1. Ag diffusion along the Σ11 (113)[1-10] symmetric tilt grain boundary in fcc Ir: r2SCAN (remark: this method missed its lab check) ΔE for moving the solute from its most stable bulk Ir site to the segregation site (negative = downhill) -0.44 eV